DFT results

a-InGaZnO4 (low density, 5.53 g/cc), In atom (bonded to 5 O at 2.01 to 2.21 Å), pristine, quenched model 7 by r²SCAN with semicore states (remark: such values missed their lab check, which had only other elements; a learned potential made the glass) => quadrupole coupling C_Q of ¹¹⁵In 99 MHz